Computed values

HfTaSe$_4$ in P-3m1 by rev-vdW-DF2 => unit cell dimension a 3.606 Å, lattice constant c 12.37 Å
fcc Cu, substitutional lead atom, substituted fraction x = 1/27 by DFT-PBEsol => unit cell dimension a 3.630 Å, avg. dopant–NN distance (12 neighbors) 2.646 Å, relative change in volume per atom 4.298 %